Computed values

amorphous In-Ga-Zn oxide (In:Ga:Zn = 3:1:1), O atom (neighbours In at 2.01 Å (which has 5 O), In at 2.06 Å (5 O), In at 2.08 Å (6 O); 2.86 Å from the defect) at an O vacancy holding one H (charge +1; as H on metal; the missing O was bonded to 3 In; nearest metals In at 2.0 Å, In at 2.1 Å, In at 2.2 Å, In at 3.2 Å and Ga at 3.6 Å); r²SCAN (remark: not checked against measurements; a learned potential made the glass; without the cell's charged background, about 0.2 eV higher per unit of positive charge; with the core hole its sign may differ); initial-state O 1s binding-energy shift (relative to its element's mean in the defect-free film): -0.41 eV; initial-state O 1s binding-energy shift (relative to the same atom without the defect): 0.26 eV
amorphous InGaZnO4, O atom (bonded to 1 In and 3 Zn; 2.68 Å from the defect) at an O vacancy (charge 0; the missing O was bonded to 1 In and 3 Zn; nearest metals Zn at 1.6 Å, In at 1.7 Å, Zn at 1.8 Å, Zn at 2.8 Å and Zn at 3.3 Å); r²SCAN (remark: not checked against measurements; a learned potential made the glass; includes a lasting rearrangement of the glass; with the core hole its sign may differ); initial-state O 1s binding-energy shift (relative to its element's mean in the defect-free film): -0.04 eV; initial-state O 1s binding-energy shift (relative to the same atom without the defect): 0.21 eV
In-Ga-Zn oxide (amorphous, 1:3:2 metal atomic ratio), O atom (bonded to 1 In, 2 Ga and 1 Zn; 2.96 Å from the defect) at an O vacancy holding one H (charge +1; as H on metal; the missing O was bonded to 2 In and 1 Ga; nearest metals Ga at 1.8 Å, In at 2.1 Å, In at 2.2 Å, Ga at 3.1 Å and Ga at 3.2 Å); r²SCAN (remark: not checked against measurements; a learned potential made the glass; without the cell's charged background, about 0.2 eV higher per unit of positive charge; with the core hole its sign may differ); initial-state O 1s binding-energy shift (relative to its element's mean in the defect-free film): 1.17 eV; initial-state O 1s binding-energy shift (relative to the same atom without the defect): 0.19 eV
amorphous ternary oxide containing gallium and zinc in a mole ratio of 1 to 5, O atom (of a hydroxyl; neighbours Zn at 1.98 Å (which has 4 O), Zn at 2.04 Å (4 O); H at 0.968 Å; 0.97 Å from the defect) at an O vacancy holding two H (charge +2; as one H on metal and a hydroxyl; the missing O was bonded to 2 Ga and 1 Zn; nearest metals Ga at 1.4 Å, Zn at 1.9 Å, Ga at 2.3 Å, Zn at 3.6 Å and Zn at 3.6 Å); r²SCAN (remark: not checked against measurements; a learned potential made the glass; includes a lasting rearrangement of the glass; without the cell's charged background, about 0.2 eV higher per unit of positive charge; with the core hole its sign may differ); initial-state O 1s binding-energy shift (relative to its element's mean in the defect-free film): 0.56 eV; initial-state O 1s binding-energy shift (relative to the same atom without the defect): 0.08 eV
amorphous ternary oxide containing indium and gallium in a mole ratio of 1 to 1, O atom (bonded to 1 In and 2 Ga; to 3 Ga without the defect; 1.52 Å from the defect) at an O vacancy (charge +2; the missing O was bonded to 1 In and 2 Ga; nearest metals Ga at 1.7 Å, Ga at 1.8 Å, In at 2.1 Å, Ga at 3.0 Å and Ga at 3.2 Å); r²SCAN (remark: not checked against measurements; a learned potential made the glass; without the cell's charged background, about 0.2 eV higher per unit of positive charge; with the core hole its sign may differ); initial-state O 1s binding-energy shift (relative to its element's mean in the defect-free film): -0.07 eV; initial-state O 1s binding-energy shift (relative to the same atom without the defect): -0.44 eV
In-Ga-Zn oxide (amorphous, 1:1:2 metal atomic ratio), O atom (bonded to 3 In and 1 Zn; 2.87 Å from the defect) at an O vacancy holding one H (charge -1; as H on metal; the missing O was bonded to 3 In and 1 Zn; nearest metals Zn at 1.9 Å, In at 2.2 Å, In at 2.6 Å, In at 3.1 Å and Zn at 3.7 Å); r²SCAN (remark: not checked against measurements; a learned potential made the glass; metals trap two of the electrons, and in HSE06 such forms are almost never as stable as charge +1; includes a lasting rearrangement of the glass; without the cell's charged background, about 0.2 eV higher per unit of positive charge; with the core hole its sign may differ); initial-state O 1s binding-energy shift (relative to its element's mean in the defect-free film): 0.56 eV; initial-state O 1s binding-energy shift (relative to the same atom without the defect): 0.23 eV
In-Ga-Zn oxide (amorphous, 1:2:1 metal atomic ratio), O atom (bonded to 1 In, 1 Ga and 1 Zn; 3.82 Å from the defect) at interstitial H (charge +1; as a hydroxyl; nearest metals Zn at 2.4 Å, Zn at 2.5 Å, Zn at 2.7 Å, Ga at 3.1 Å and Ga at 3.1 Å); r²SCAN (remark: not checked against measurements; a learned potential made the glass; without the cell's charged background, about 0.2 eV higher per unit of positive charge; with the core hole its sign may differ); initial-state O 1s binding-energy shift (relative to its element's mean in the defect-free film): -0.51 eV; initial-state O 1s binding-energy shift (relative to the same atom without the defect): 0.04 eV
amorphous In-Ga-Zn oxide (In:Ga:Zn = 1:1:4), O atom (neighbours Zn at 1.91 Å (which has 4 O), Zn at 1.99 Å (4 O), Zn at 2.06 Å (4 O), In at 2.17 Å (6 O)), defect-free, quenched sample 2; r²SCAN (remark: not checked against measurements; a learned potential made the glass); initial-state O 1s binding-energy shift (relative to its element's mean in the defect-free film): 0.32 eV
In-Ga-Zn oxide (amorphous, 2:1:1 metal atomic ratio), O atom (bonded to 1 In and 3 Ga; 3.06 Å from the defect) at an O vacancy (charge 0; the missing O was bonded to 2 Ga and 1 Zn; nearest metals Zn at 1.5 Å, Ga at 1.6 Å, Ga at 2.3 Å, Ga at 2.5 Å and Ga at 3.4 Å); r²SCAN (remark: not checked against measurements; a learned potential made the glass; with the core hole its sign may differ); initial-state O 1s binding-energy shift (relative to its element's mean in the defect-free film): -0.06 eV; initial-state O 1s binding-energy shift (relative to the same atom without the defect): -0.10 eV
In-Ga-Zn oxide (amorphous, 4:1:1 metal atomic ratio), O atom (bonded to 2 In and 1 Ga; 3.95 Å from the defect) at an O vacancy holding one H (charge -1; as H on metal; the missing O was bonded to 4 In; nearest metals In at 1.8 Å, In at 2.0 Å, In at 2.6 Å, In at 2.8 Å and In at 3.4 Å); r²SCAN (remark: not checked against measurements; a learned potential made the glass; it may ionize in a larger cell; metals trap two of the electrons, and in HSE06 such forms are almost never as stable as charge +1; without the cell's charged background, about 0.2 eV higher per unit of positive charge; with the core hole its sign may differ); initial-state O 1s binding-energy shift (relative to its element's mean in the defect-free film): 0.00 eV; initial-state O 1s binding-energy shift (relative to the same atom without the defect): 0.24 eV
Ga₂O₃ (amorphous), O atom (neighbours Ga at 1.86 Å (which has 5 O), Ga at 1.89 Å (4 O), Ga at 1.91 Å (5 O); 2.31 Å from the defect) at an O vacancy (charge +2; the missing O was bonded to 4 Ga; nearest metals Ga at 1.9 Å, Ga at 2.1 Å, Ga at 2.4 Å, Ga at 2.6 Å and Ga at 3.1 Å); r²SCAN (remark: not checked against measurements; a learned potential made the glass; without the cell's charged background, about 0.2 eV higher per unit of positive charge; with the core hole its sign may differ); initial-state O 1s binding-energy shift (relative to its element's mean in the defect-free film): 0.38 eV; initial-state O 1s binding-energy shift (relative to the same atom without the defect): 0.78 eV
In-Ga-Zn oxide (amorphous, 10:1:1 metal atomic ratio), O atom (neighbours In at 2.13 Å (which has 6 O), In at 2.16 Å (5 O), In at 2.16 Å (6 O), In at 2.23 Å (5 O); 2.61 Å from the defect) at interstitial H (charge -1; as H on metal; nearest metals In at 1.8 Å, In at 2.1 Å, In at 2.8 Å, In at 2.8 Å and In at 2.8 Å); r²SCAN (remark: not checked against measurements; a learned potential made the glass; usually not the lowest form at this charge; without the cell's charged background, about 0.2 eV higher per unit of positive charge; with the core hole its sign may differ); initial-state O 1s binding-energy shift (relative to its element's mean in the defect-free film): 0.10 eV; initial-state O 1s binding-energy shift (relative to the same atom without the defect): -0.51 eV
amorphous In-Ga oxide (In:Ga = 3:1), O atom (of a hydroxyl; neighbours In at 2.18 Å (which has 5 O), In at 2.25 Å (5 O), In at 2.29 Å (6 O); H at 1.007 Å; 1.01 Å from the defect) at interstitial H (charge +1; as a hydroxyl; nearest metals In at 2.5 Å, In at 2.7 Å, In at 2.7 Å, Ga at 2.8 Å and Ga at 2.9 Å); r²SCAN (remark: not checked against measurements; a learned potential made the glass; includes a lasting rearrangement of the glass; without the cell's charged background, about 0.2 eV higher per unit of positive charge; with the core hole its sign may differ); initial-state O 1s binding-energy shift (relative to its element's mean in the defect-free film): 1.16 eV; initial-state O 1s binding-energy shift (relative to the same atom without the defect): 0.99 eV
amorphous In-Ga-Zn oxide (In:Ga:Zn = 3:1:2), O atom (bonded to 1 In and 2 Zn; 3.89 Å from the defect) at interstitial H (charge -1; as a hydroxyl; nearest metals Zn at 2.5 Å, Ga at 2.6 Å, Zn at 2.6 Å, Zn at 2.6 Å and In at 2.7 Å); r²SCAN (remark: not checked against measurements; a learned potential made the glass; it may ionize in a larger cell; metals trap two of the electrons, and in HSE06 such forms are almost never as stable as charge +1; includes a lasting rearrangement of the glass; without the cell's charged background, about 0.2 eV higher per unit of positive charge; with the core hole its sign may differ); initial-state O 1s binding-energy shift (relative to its element's mean in the defect-free film): -0.61 eV; initial-state O 1s binding-energy shift (relative to the same atom without the defect): 0.04 eV
In-Ga-Zn oxide (amorphous, 5:1:6 metal atomic ratio), O atom (bonded to 1 In and 3 Zn; to 3 Zn without the defect; 2.62 Å from the defect) at interstitial H (charge -1; as H on metal; nearest metals Zn at 1.7 Å, In at 2.0 Å, In at 2.6 Å, Zn at 3.0 Å and Ga at 3.1 Å); r²SCAN (remark: not checked against measurements; a learned potential made the glass; usually not the lowest form at this charge; without the cell's charged background, about 0.2 eV higher per unit of positive charge; with the core hole its sign may differ); initial-state O 1s binding-energy shift (relative to its element's mean in the defect-free film): 0.44 eV; initial-state O 1s binding-energy shift (relative to the same atom without the defect): 0.26 eV
amorphous ternary oxide containing indium and zinc in a mole ratio of 1 to 3, O atom (bonded to 2 In and 2 Zn; 2.80 Å from the defect) at interstitial H (charge -1; as H on metal; nearest metals Zn at 1.7 Å, Zn at 1.7 Å, In at 2.6 Å, Zn at 2.8 Å and Zn at 3.0 Å); r²SCAN (remark: not checked against measurements; a learned potential made the glass; usually not the lowest form at this charge; includes a lasting rearrangement of the glass; without the cell's charged background, about 0.2 eV higher per unit of positive charge; with the core hole its sign may differ); initial-state O 1s binding-energy shift (relative to its element's mean in the defect-free film): 0.23 eV; initial-state O 1s binding-energy shift (relative to the same atom without the defect): -0.13 eV